Relaxed structures from a DFT study of these cases:
- an O vacancy with added 2 H near the interface of orthorhombic Hf0.5Zr0.5O2(100) on amorphous Al2O3
- an O vacancy near the interface of orthorhombic Hf0.5Zr0.5O2(100) on amorphous Al2O3

They can include metastable forms and reference structures, such as a clean host or a free molecule. Learned potentials proposed many of the starting structures, and made any amorphous part.

A periodic cell (Al54H2Hf25O180Zr25, charge +3, net moment 1 μB), relaxed in r2SCAN:
286
Lattice="11.3069 0 0 0.0483 11.343 0 0 0 24.4208" pbc="T T T"
O 6.19 1.573 0.084
O 7.098 3.95 0.058
O 3.62 8.176 0.098
O 7.506 8.695 0.103
O 4.488 10.757 0.076
O 1.402 3.395 0.172
O 4.681 4.466 0.206
O 8.616 6.116 0.154
O 10.068 10.085 0.368
O 8.936 2.161 0.455
O 11.121 6.45 0.511
O 1.798 10.979 0.528
Zr 6.413 11.073 0.916
Zr 4.129 6.373 1.031
Zr 1.896 1.628 1.137
Zr 8.852 4.253 1.135
Zr 11.081 8.326 1.217
Hf 5.524 3.025 1.44
Hf 1.063 5.057 1.4
Hf 3.233 9.723 1.44
Hf 9.853 0.614 1.53
Hf 7.528 7.211 1.486
O 3.773 1.8 1.809
O 8.155 10.933 1.964
O 10.636 4.024 2.06
O 1.525 8.592 2.064
O 5.904 6.172 2.22
O 9.421 7.916 2.414
O 0.388 1.129 2.496
O 2.773 5.634 2.52
O 5.064 10.205 2.465
O 7.286 3.405 2.556
O 6.053 1.199 2.688
O 3.839 7.992 2.728
O 1.611 3.384 2.779
O 8.346 5.667 2.789
O 10.559 10.259 2.845
O 0.349 6.391 3.107
O 7.07 8.531 3.105
O 2.62 10.93 3.119
O 9.365 1.757 3.201
O 4.851 3.928 3.207
Zr 4.324 0.64 3.692
Zr 8.777 9.657 3.68
Zr 11.117 2.89 3.76
Zr 6.56 5.126 3.839
Zr 2.085 7.424 3.769
Hf 7.527 1.841 4.044
Hf 3.042 4.085 4.087
Hf 9.851 6.375 4.055
Hf 5.295 8.652 4.065
Hf 0.78 10.892 4.076
O 3.141 2.018 4.627
O 7.688 11.11 4.627
O 9.964 4.338 4.653
O 5.405 6.609 4.696
O 0.916 8.855 4.655
O 0.117 1.273 5.131
O 2.377 5.822 5.134
O 9.181 8.096 5.095
O 4.654 10.385 5.123
O 6.903 3.528 5.176
O 5.762 1.303 5.349
O 1.265 3.558 5.399
O 8.056 5.835 5.391
O 3.519 8.123 5.391
O 10.328 10.37 5.425
O 8.813 2.025 5.819
O 4.304 4.295 5.836
O 11.085 6.568 5.826
O 6.584 8.846 5.815
O 2.048 11.076 5.844
Zr 6.476 10.899 6.35
Zr 1.911 1.787 6.372
Zr 8.715 4.081 6.378
Zr 4.193 6.361 6.385
Zr 10.97 8.631 6.378
Hf 9.952 0.615 6.695
Hf 5.457 2.876 6.695
Hf 0.932 5.152 6.697
Hf 7.731 7.426 6.697
Hf 3.225 9.696 6.72
O 3.745 1.723 7.294
O 10.542 4.008 7.298
O 6.045 6.268 7.257
O 1.498 8.572 7.316
O 8.286 10.82 7.312
O 7.216 3.414 7.749
O 2.688 5.665 7.736
O 0.417 1.112 7.753
O 9.484 7.952 7.782
O 5.012 10.199 7.81
O 6.107 1.148 8.001
O 1.562 3.39 8.036
O 8.404 5.683 8.034
O 3.863 7.959 8.036
O 10.621 10.199 8.043
O 9.362 1.78 8.465
O 4.858 3.994 8.471
O 0.332 6.293 8.496
O 7.129 8.522 8.485
O 2.649 10.8 8.512
Zr 4.337 0.603 9.005
Zr 11.053 2.895 9.014
Zr 6.579 5.16 8.984
Zr 2.069 7.404 8.999
Zr 8.811 9.719 9.049
Hf 7.541 1.867 9.326
Hf 3.041 4.019 9.299
Hf 0.783 10.858 9.283
Hf 9.834 6.4 9.351
Hf 5.328 8.625 9.373
O 5.355 6.562 9.828
O 3.124 1.991 9.906
O 9.972 4.376 9.971
O 0.914 8.831 9.965
O 7.7 11.198 9.959
O 0.119 1.229 10.331
O 6.973 3.583 10.331
O 2.398 5.734 10.275
O 9.273 8.125 10.456
O 4.704 10.363 10.518
O 5.695 1.372 10.684
O 1.248 3.543 10.747
O 8.004 5.899 10.68
O 10.317 10.438 10.677
O 3.512 8.08 10.752
O 6.764 8.925 11.043
O 8.853 2.07 11.104
O 4.325 4.206 11.169
O 2.042 10.974 11.184
O 11.102 6.656 11.267
Zr 1.855 1.64 11.511
Zr 4.125 6.198 11.523
Zr 8.595 4.092 11.594
Zr 11.041 8.736 11.64
Zr 6.512 10.923 11.672
Hf 0.907 5.157 11.947
Hf 10.01 0.731 12.049
Hf 7.807 7.508 11.952
Hf 3.327 9.656 12.057
Hf 5.321 2.738 12.207
O 5.818 6.864 12.393
O 10.416 4.304 12.664
O 8.441 10.831 12.671
O 3.397 2.007 12.758
O 2.468 6.171 12.775
O 0.355 1.693 12.926
O 1.465 8.661 12.85
O 7.052 3.477 12.977
O 6.09 0.961 13.185
O 5.229 9.805 13.18
O 8.327 5.773 13.343
O 9.474 8.197 13.275
O 10.903 10.398 13.312
H 9.289 5.601 13.434
O 9.386 2.114 13.798
O 1.366 3.983 13.804
O 2.811 10.618 13.826
Al 10.942 3.07 13.896
Al 5.566 7.763 13.913
Al 9.241 9.912 14.016
O 4.394 3.858 14.087
O 3.79 8.088 14.063
Al 2.869 2.974 14.154
Al 2.102 7.282 14.182
Al 1.184 10.021 14.236
Al 7.892 2.814 14.367
O 0.276 6.434 14.5
Al 6.463 0.301 14.779
O 5.85 6.126 14.826
Al 4.147 9.933 14.826
Al 10.195 7.488 14.884
Al 7.591 5.797 15.084
Al 4.408 5.176 15.218
O 7.874 10.432 15.183
H 6.767 9.236 15.277
Al 0.973 4.992 15.431
O 2.711 5.831 15.363
O 1.44 8.525 15.377
O 7.098 1.749 15.458
O 8.1 4.159 15.512
O 6.016 8.612 15.466
O 10.12 9.164 15.536
O 2.271 2.345 15.59
O 10.818 3.886 15.555
O 0.837 11.092 15.661
O 5.112 11.234 15.696
O 8.927 6.711 15.817
O 3.391 9.773 16.424
Al 1.654 1.065 16.508
Al 9.439 3.924 16.718
Al 11.197 10.024 16.689
Al 8.382 10.236 16.945
O 4.445 4.865 16.955
Al 2.272 8.613 16.989
Al 7.388 1.918 17.169
Al 6.292 8.076 17.194
O 9.129 2.275 17.311
O 1.182 5.197 17.255
O 6.768 6.34 17.328
Al 4.393 10.942 17.404
O 7.974 8.613 17.484
O 9.923 10.907 17.476
Al 2.933 5.612 17.553
O 7.359 0.202 17.666
O 2.816 0.572 17.748
O 0.498 1.44 17.793
O 6.473 3.162 17.817
Al 8.695 6.869 17.783
O 3.146 7.334 17.764
Al 5.952 4.778 17.9
O 0.861 9.22 17.911
O 5.37 9.348 17.906
O 9.148 5.066 18.016
Al 10.149 1.169 18.314
O 10.44 7.184 18.255
Al 0.253 5.835 18.638
O 5.111 0.265 18.917
Al 1.706 1.067 19.152
O 3.165 5.319 19.338
Al 6.951 0.073 19.396
Al 0.128 8.335 19.352
O 1.284 6.979 19.507
Al 5.041 9.208 19.614
O 5.906 4.904 19.651
O 8.041 6.775 19.69
O 10.233 2.146 19.818
O 1.734 2.818 19.758
Al 3.115 7.216 19.797
O 5.081 7.453 19.806
O 3.273 9.164 19.847
O 8.852 0.187 19.922
O 10.917 4.744 19.856
Al 9.104 5.097 20.016
O 0.568 11.195 19.974
O 9.878 8.891 20.146
O 6.843 1.595 20.305
O 4.499 2.804 20.31
O 8.134 3.686 20.307
Al 3.102 3.849 20.275
Al 6.361 6.415 20.343
O 6.471 10.009 20.32
O 2.839 0.504 20.436
Al 4.518 1.046 20.386
Al 0.151 3.191 20.444
Al 6.302 3.348 20.493
Al 8.626 1.969 20.631
Al 2.104 10.232 20.738
Al 10.292 10.589 20.654
O 0.871 8.939 20.987
Al 8.946 7.701 21.161
O 9.32 5.989 21.592
O 3.087 7.155 21.795
O 5.041 0.28 21.928
O 2.552 4.287 21.948
O 7.755 8.7 22.028
O 0.254 2.75 22.146
O 6.441 6.23 22.073
Al 6.359 10.286 22.078
O 6.259 3.484 22.29
O 8.759 2.042 22.39
O 0.483 6.358 22.436
Al 0.293 8.115 22.422
O 2.809 10.106 22.409
O 10.307 10.578 22.402
O 5.314 8.886 22.516
Al 2.143 5.899 22.632
Al 3.614 8.558 22.792
Al 1.829 2.978 22.933
O 9.882 7.995 22.903
Al 3.686 0.147 23.08
Al 6.594 7.767 23.099
Al 10.073 5.997 23.306
O 2.756 1.588 23.389
Al 7.332 2.459 23.424
Al 10.201 2.463 23.408
Al 6.052 4.954 23.397
Al 8.853 9.589 23.401
O 7.452 10.877 23.365
O 10.039 4.217 23.777
O 0.824 8.945 23.84
Al 0.252 10.686 23.817
O 11.142 1.102 24.246
O 5.913 6.672 24.319
O 2.406 5.831 24.367

A periodic cell (Al54H2Hf25O180Zr25, charge +3, net moment 1 μB), relaxed in r2SCAN:
286
Lattice="11.3069 0 0 0.0483 11.343 0 0 0 24.4208" pbc="T T T"
O 6.195 1.591 0.101
O 7.094 3.974 0.091
O 8.604 6.141 0.141
O 3.614 8.194 0.1
O 7.499 8.716 0.097
O 4.485 10.771 0.083
O 1.387 3.419 0.174
O 4.677 4.487 0.218
O 8.929 2.183 0.45
O 10.064 10.101 0.364
O 11.111 6.467 0.509
O 1.8 10.997 0.522
Zr 6.41 11.092 0.935
Zr 4.128 6.392 1.04
Zr 1.897 1.654 1.14
Zr 8.857 4.281 1.14
Zr 11.081 8.343 1.22
Hf 1.058 5.079 1.408
Hf 3.233 9.738 1.447
Hf 9.854 0.629 1.531
Hf 5.527 3.043 1.452
Hf 7.528 7.232 1.488
O 3.774 1.815 1.811
O 8.16 10.948 1.964
O 10.638 4.03 2.059
O 1.53 8.6 2.062
O 5.912 6.184 2.222
O 9.423 7.931 2.409
O 0.392 1.139 2.493
O 2.777 5.644 2.523
O 5.067 10.216 2.467
O 7.296 3.415 2.569
O 6.055 1.212 2.695
O 3.846 8.001 2.725
O 1.615 3.394 2.779
O 8.354 5.684 2.784
O 10.568 10.27 2.837
O 0.353 6.4 3.104
O 7.076 8.547 3.104
O 2.625 10.939 3.122
O 9.372 1.764 3.201
O 4.858 3.942 3.215
Zr 4.332 0.645 3.701
Zr 8.79 9.665 3.686
Zr 11.125 2.895 3.766
Zr 6.573 5.132 3.843
Zr 2.095 7.429 3.771
Hf 7.535 1.849 4.053
Hf 3.048 4.09 4.093
Hf 9.859 6.377 4.061
Hf 5.304 8.656 4.069
Hf 0.787 10.897 4.077
O 3.152 2.024 4.627
O 0.922 8.859 4.649
O 7.695 11.115 4.624
O 9.972 4.343 4.655
O 5.419 6.615 4.701
O 0.129 1.275 5.129
O 2.387 5.826 5.133
O 9.191 8.098 5.091
O 4.667 10.388 5.124
O 6.912 3.534 5.184
O 5.773 1.306 5.353
O 1.276 3.558 5.399
O 8.065 5.836 5.391
O 3.525 8.128 5.382
O 10.336 10.37 5.416
O 8.825 2.025 5.82
O 4.312 4.293 5.843
O 11.1 6.566 5.824
O 6.595 8.845 5.815
O 2.061 11.075 5.845
Zr 1.933 1.787 6.378
Zr 8.723 4.08 6.39
Zr 4.2 6.365 6.385
Zr 10.988 8.63 6.376
Zr 6.486 10.899 6.353
Hf 9.968 0.614 6.692
Hf 5.466 2.876 6.706
Hf 0.944 5.146 6.704
Hf 7.739 7.423 6.699
Hf 3.238 9.695 6.725
O 3.765 1.701 7.298
O 10.56 3.99 7.303
O 6.051 6.269 7.27
O 1.514 8.576 7.315
O 8.3 10.816 7.304
O 0.438 1.103 7.747
O 2.704 5.659 7.729
O 7.228 3.402 7.752
O 9.498 7.944 7.77
O 5.028 10.191 7.812
O 6.123 1.135 8.001
O 1.602 3.381 8.031
O 8.416 5.666 8.024
O 3.888 7.945 8.014
O 10.636 10.192 8.026
O 9.382 1.763 8.466
O 4.874 3.99 8.484
O 0.348 6.276 8.491
O 7.144 8.509 8.49
O 2.67 10.785 8.528
Zr 4.366 0.581 9.019
Zr 11.101 2.858 9.003
Zr 6.571 5.173 8.998
Zr 2.104 7.379 8.997
Zr 8.832 9.711 9.037
Hf 7.559 1.842 9.32
Hf 3.07 4.02 9.333
Hf 9.846 6.394 9.335
Hf 0.801 10.803 9.285
Hf 5.34 8.601 9.379
O 3.178 1.978 9.921
O 5.364 6.564 9.886
O 10.045 4.364 9.994
O 0.897 8.782 9.952
O 7.702 11.17 9.95
O 0.148 1.18 10.318
O 6.986 3.563 10.318
O 2.416 5.724 10.267
O 9.266 8.118 10.428
O 4.723 10.34 10.546
O 8.023 5.881 10.623
O 5.724 1.359 10.696
O 1.271 3.474 10.699
O 3.496 8.068 10.69
O 10.328 10.409 10.663
O 8.875 2.04 11.101
O 6.744 8.89 11.07
O 4.343 4.238 11.225
O 2.054 10.902 11.221
O 11.038 6.619 11.266
Zr 1.893 1.563 11.494
Zr 8.599 4.066 11.532
Zr 4.087 6.272 11.645
Zr 11.038 8.71 11.638
Zr 6.541 10.91 11.681
Hf 0.81 5.056 11.869
Hf 7.83 7.476 11.924
Hf 10.045 0.694 12.049
Hf 3.381 9.571 12.101
Hf 5.324 2.744 12.208
O 5.956 6.729 12.464
O 8.466 10.795 12.641
O 10.395 4.203 12.701
O 2.296 6.016 12.716
O 3.417 1.954 12.754
O 1.445 8.613 12.838
O 0.403 1.653 12.91
O 7.096 3.456 12.973
O 6.123 0.931 13.2
O 8.499 5.731 13.214
O 5.275 9.757 13.236
H 9.455 5.443 13.28
O 9.456 8.189 13.259
O 10.927 10.366 13.308
O 3.814 7.728 13.432
O 9.445 1.981 13.827
O 1.343 3.927 13.821
Al 5.596 7.899 13.825
Al 10.977 2.986 13.937
O 2.901 10.466 13.897
Al 9.251 9.902 14.02
Al 2.851 2.924 14.135
O 4.381 3.818 14.07
Al 2.092 7.198 14.073
Al 7.944 2.715 14.324
Al 1.224 9.945 14.251
O 0.231 6.42 14.526
Al 6.506 0.261 14.795
Al 7.712 5.663 14.828
Al 10.133 7.444 14.852
O 5.969 5.961 14.971
Al 4.257 9.985 15.008
Al 4.399 5.116 15.204
O 7.941 10.471 15.174
O 2.729 5.827 15.305
O 1.645 8.453 15.322
O 8.189 4.093 15.422
Al 0.959 4.982 15.403
O 7.106 1.742 15.454
O 2.257 2.249 15.55
O 5.389 8.525 15.479
O 10.184 9.097 15.511
O 10.838 3.841 15.591
O 0.838 11.035 15.662
O 8.823 6.684 15.772
O 5.161 11.317 15.785
H 6.199 6.229 16.36
Al 1.63 1.023 16.527
O 3.316 9.949 16.525
Al 9.429 3.909 16.719
Al 11.149 10.027 16.694
O 4.345 4.793 16.948
Al 8.302 10.248 16.922
Al 2.299 8.653 16.98
Al 6.097 8.259 17.07
Al 7.36 1.928 17.159
O 1.17 5.241 17.226
O 9.093 2.283 17.356
O 6.417 6.424 17.36
O 7.844 8.596 17.373
Al 2.901 5.656 17.538
O 9.86 10.872 17.473
Al 4.368 11.077 17.485
O 7.322 0.221 17.682
Al 8.673 6.927 17.737
O 2.805 0.705 17.813
O 0.439 1.388 17.792
O 6.431 3.172 17.791
O 3.172 7.37 17.761
O 0.845 9.211 17.878
Al 5.775 4.71 17.981
O 9.029 5.109 17.96
O 5.33 9.492 17.974
O 10.405 7.21 18.223
Al 10.088 1.137 18.354
Al 0.241 5.877 18.603
O 5.102 0.41 18.96
Al 1.656 1.116 19.173
O 3.16 5.352 19.327
Al 0.112 8.366 19.335
Al 6.906 0.136 19.41
O 1.268 7.006 19.481
O 7.989 6.807 19.632
O 1.704 2.874 19.749
O 5.875 4.913 19.699
Al 5.023 9.229 19.665
O 10.233 2.18 19.826
O 10.868 4.777 19.784
Al 3.099 7.25 19.803
O 5.049 7.481 19.839
O 8.867 0.234 19.884
O 3.251 9.199 19.869
Al 9.06 5.141 19.964
O 0.542 11.205 19.978
O 9.852 8.917 20.117
O 8.119 3.726 20.309
Al 3.078 3.891 20.282
O 6.442 10.072 20.339
Al 4.458 1.099 20.436
O 6.86 1.634 20.353
O 4.48 2.853 20.36
Al 0.124 3.252 20.44
Al 6.337 6.446 20.351
O 2.786 0.55 20.473
Al 8.632 2.015 20.638
Al 6.3 3.367 20.559
Al 10.27 10.608 20.654
Al 2.073 10.262 20.75
O 0.844 8.953 20.977
Al 8.926 7.736 21.146
O 9.301 6.025 21.545
O 3.057 7.184 21.798
O 5.006 0.318 21.954
O 2.535 4.322 21.952
O 7.737 8.726 22.017
O 0.246 2.8 22.14
O 6.44 6.253 22.077
Al 6.33 10.335 22.098
O 6.272 3.506 22.334
O 8.766 2.068 22.394
O 0.462 6.37 22.427
Al 0.276 8.129 22.416
O 2.782 10.128 22.42
O 10.287 10.593 22.398
O 5.296 8.914 22.508
Al 2.126 5.927 22.645
Al 3.595 8.582 22.798
Al 1.817 3.009 22.937
O 9.865 8.011 22.884
Al 3.653 0.165 23.108
Al 6.582 7.796 23.098
Al 10.05 6.021 23.289
O 2.742 1.62 23.397
Al 10.204 2.49 23.407
Al 6.055 4.981 23.423
Al 8.84 9.611 23.399
O 7.444 10.902 23.369
Al 7.358 2.475 23.464
O 10.02 4.244 23.767
O 0.811 8.958 23.832
Al 0.245 10.702 23.815
O 11.137 1.12 24.237
O 5.905 6.699 24.32
O 2.397 5.856 24.374

A periodic cell (Al54H2Hf25O180Zr25, charge +4), relaxed in r2SCAN:
286
Lattice="11.3069 0 0 0.0483 11.343 0 0 0 24.4208" pbc="T T T"
O 7.109 3.945 0.046
O 6.202 1.563 0.073
O 3.638 8.17 0.093
O 7.513 8.699 0.104
O 4.503 10.749 0.07
O 1.419 3.39 0.167
O 4.691 4.461 0.198
O 8.629 6.117 0.151
O 8.943 2.157 0.44
O 10.08 10.083 0.362
O 11.135 6.45 0.502
O 1.811 10.977 0.521
Zr 6.428 11.058 0.897
Zr 4.14 6.366 1.022
Zr 1.907 1.622 1.13
Zr 8.859 4.251 1.124
Zr 11.09 8.326 1.213
Hf 5.532 3.014 1.426
Hf 1.073 5.053 1.385
Hf 3.244 9.716 1.432
Hf 9.861 0.611 1.52
Hf 7.537 7.21 1.482
O 3.784 1.795 1.805
O 10.644 4.023 2.048
O 8.165 10.928 1.96
O 1.533 8.592 2.062
O 5.907 6.184 2.223
O 9.43 7.911 2.411
O 0.395 1.125 2.487
O 7.292 3.402 2.542
O 2.779 5.632 2.511
O 5.073 10.197 2.458
O 6.062 1.191 2.673
O 3.844 7.987 2.728
O 1.618 3.38 2.769
O 8.35 5.663 2.786
O 10.572 10.25 2.831
O 0.354 6.388 3.103
O 7.08 8.527 3.105
O 2.628 10.929 3.108
O 9.371 1.755 3.186
O 4.858 3.928 3.196
Zr 4.333 0.634 3.672
Zr 11.121 2.888 3.742
Zr 8.787 9.653 3.67
Zr 6.565 5.12 3.827
Zr 2.089 7.42 3.761
Hf 7.531 1.835 4.022
Hf 9.856 6.371 4.047
Hf 3.048 4.085 4.07
Hf 5.304 8.644 4.055
Hf 0.789 10.885 4.057
O 3.149 2.019 4.615
O 9.963 4.334 4.641
O 7.693 11.105 4.621
O 5.422 6.603 4.706
O 0.925 8.852 4.656
O 0.121 1.265 5.114
O 2.385 5.818 5.13
O 9.183 8.088 5.095
O 4.66 10.377 5.112
O 6.904 3.52 5.159
O 5.761 1.299 5.332
O 1.264 3.558 5.382
O 8.059 5.826 5.405
O 3.527 8.114 5.392
O 10.325 10.361 5.404
O 8.817 2.023 5.797
O 4.304 4.296 5.833
O 11.093 6.567 5.82
O 6.587 8.837 5.821
O 2.058 11.074 5.829
Zr 1.917 1.786 6.34
Zr 6.476 10.893 6.331
Zr 8.717 4.067 6.359
Zr 4.207 6.357 6.381
Zr 10.965 8.625 6.363
Hf 9.953 0.608 6.664
Hf 5.455 2.872 6.668
Hf 0.945 5.154 6.676
Hf 7.726 7.415 6.704
Hf 3.23 9.694 6.701
O 3.741 1.734 7.281
O 10.544 4.023 7.279
O 6.042 6.264 7.288
O 1.503 8.568 7.315
O 8.286 10.825 7.307
O 0.418 1.113 7.73
O 7.206 3.412 7.725
O 2.691 5.669 7.741
O 9.486 7.936 7.787
O 5.006 10.202 7.796
O 6.093 1.145 7.976
O 1.569 3.396 8.011
O 3.88 7.947 8.05
O 10.62 10.194 8.021
O 8.392 5.676 8.078
O 9.361 1.789 8.422
O 4.859 3.998 8.482
O 0.338 6.281 8.5
O 7.134 8.537 8.491
O 2.644 10.804 8.491
Zr 4.322 0.619 8.981
Zr 11.056 2.894 8.961
Zr 6.586 5.122 9.001
Zr 2.068 7.415 8.98
Zr 8.804 9.718 9.029
Hf 0.781 10.87 9.246
Hf 7.537 1.855 9.276
Hf 3.032 4.029 9.284
Hf 9.847 6.373 9.358
Hf 5.335 8.656 9.365
O 3.099 2.005 9.887
O 5.472 6.606 9.913
O 7.669 11.188 9.938
O 9.969 4.336 9.952
O 0.908 8.846 9.956
O 0.096 1.234 10.303
O 7.028 3.556 10.314
O 2.438 5.757 10.289
O 9.251 8.095 10.46
O 4.698 10.377 10.483
O 5.659 1.39 10.673
O 1.258 3.578 10.737
O 3.508 8.111 10.735
O 10.297 10.426 10.654
O 8.059 5.837 10.809
O 8.847 1.989 11.036
O 6.767 8.949 11.095
O 2.017 10.998 11.137
O 4.357 4.249 11.179
O 11.154 6.674 11.239
Zr 1.811 1.667 11.476
Zr 4.153 6.247 11.491
Zr 8.722 3.926 11.619
Zr 11.047 8.717 11.605
Zr 6.479 10.962 11.658
Hf 7.788 7.453 11.916
Hf 10.004 0.678 12.013
Hf 0.97 5.198 11.956
Hf 3.304 9.716 12.017
Hf 5.297 2.755 12.205
O 5.738 7.08 12.537
O 10.47 4.391 12.606
O 3.378 1.967 12.701
O 8.422 10.853 12.697
O 2.549 6.216 12.812
O 0.29 1.697 12.914
O 1.441 8.652 12.857
O 6.991 3.674 12.978
O 5.103 10.03 13.144
O 6.188 1.069 13.172
H 7.218 5.371 13.295
O 9.315 8.177 13.278
O 10.869 10.369 13.284
O 9.275 2.357 13.609
O 7.854 6.06 13.592
Al 10.915 3.139 13.843
O 1.369 3.973 13.776
O 2.693 10.686 13.777
Al 9.235 9.899 14.014
Al 2.811 2.875 14.12
O 4.359 3.708 14.129
Al 2.056 7.303 14.212
Al 5.319 7.517 14.158
O 3.729 8.204 14.207
Al 1.125 10.011 14.235
Al 7.803 2.921 14.367
O 0.278 6.44 14.477
Al 6.49 0.312 14.746
Al 10.123 7.409 14.842
Al 4.043 10.076 14.761
O 5.643 5.974 14.947
H 6.914 9.149 15.185
O 7.854 10.393 15.18
Al 4.269 4.976 15.296
O 7.164 1.738 15.445
Al 0.952 4.988 15.441
O 2.667 5.789 15.375
Al 7.455 5.872 15.425
O 6.353 8.335 15.35
O 1.406 8.54 15.404
O 10.793 3.892 15.527
O 10.111 9.111 15.488
O 2.202 2.293 15.562
O 8.039 4.19 15.583
O 0.776 11.077 15.658
O 5.129 11.24 15.658
O 8.965 6.688 15.926
O 3.349 9.852 16.391
Al 1.613 1.029 16.516
Al 9.439 3.929 16.727
Al 11.181 9.955 16.673
O 4.348 4.739 17.031
Al 2.29 8.638 16.987
Al 8.365 10.218 16.958
Al 7.414 1.911 17.163
O 6.758 6.258 17.229
Al 6.338 8.039 17.193
O 9.143 2.272 17.325
O 1.158 5.181 17.278
Al 4.389 10.966 17.37
O 7.993 8.59 17.534
O 9.916 10.872 17.451
Al 2.896 5.614 17.601
O 7.348 0.195 17.658
O 2.834 0.616 17.74
O 3.17 7.336 17.722
O 0.488 1.414 17.811
O 6.445 3.111 17.818
Al 8.791 6.882 17.836
O 5.379 9.333 17.783
Al 5.888 4.71 17.916
O 0.879 9.23 17.921
O 9.191 5.065 18.046
Al 10.143 1.134 18.337
O 10.491 7.196 18.299
Al 0.273 5.833 18.678
O 5.1 0.154 18.943
Al 1.717 1.078 19.154
Al 6.99 0.06 19.397
O 3.189 5.341 19.372
Al 0.175 8.346 19.371
O 1.332 6.986 19.503
Al 5.069 9.27 19.525
O 5.918 4.909 19.647
O 1.751 2.83 19.75
O 8.058 6.769 19.669
O 5.137 7.491 19.725
O 10.248 2.155 19.821
Al 3.156 7.237 19.806
O 3.303 9.175 19.815
O 8.893 0.195 19.878
O 10.938 4.752 19.9
Al 9.12 5.085 20.031
O 0.588 11.193 19.981
O 9.908 8.893 20.155
O 6.858 1.582 20.286
O 4.518 2.792 20.282
O 8.135 3.682 20.301
Al 3.122 3.848 20.278
Al 6.374 6.431 20.33
O 6.531 9.976 20.29
O 2.851 0.514 20.436
Al 4.534 1.032 20.382
Al 0.171 3.189 20.452
Al 6.313 3.341 20.494
Al 8.644 1.977 20.624
Al 2.133 10.236 20.734
Al 10.319 10.59 20.657
O 0.908 8.937 20.993
Al 8.971 7.705 21.165
O 9.318 5.991 21.596
O 3.125 7.156 21.783
O 5.068 0.257 21.908
O 2.579 4.281 21.949
O 7.773 8.691 22.03
O 0.279 2.741 22.149
O 6.439 6.228 22.056
Al 6.388 10.259 22.054
O 6.268 3.472 22.283
O 8.776 2.038 22.38
O 0.503 6.36 22.423
Al 0.314 8.116 22.425
O 2.837 10.102 22.4
O 10.321 10.58 22.4
O 5.339 8.877 22.512
Al 2.166 5.899 22.617
Al 3.641 8.557 22.788
Al 1.855 2.973 22.932
O 9.903 7.995 22.901
Al 3.714 0.143 23.071
Al 6.61 7.757 23.098
Al 10.089 5.997 23.304
O 7.47 10.871 23.347
O 2.785 1.584 23.384
Al 7.352 2.449 23.423
Al 10.219 2.461 23.401
Al 6.06 4.947 23.386
Al 8.868 9.588 23.399
O 10.053 4.215 23.769
O 0.842 8.947 23.841
Al 0.267 10.686 23.814
O 11.155 1.1 24.244
O 5.932 6.659 24.314
O 2.418 5.83 24.355
